The reaction SnH4(g) → SnH3* + H* (dissociative adsorption) at the two atoms of one dimer (bare Si and bare Si) on unpassivated, adsorbate-free Si(001) surface, 2×1 (2.36 nm² surface cell) was studied in r2SCAN+rVV10, where its new Sn-Si bond length in the product equals 2.57 Å and its new H-Si bond length in the product equals 1.49 Å.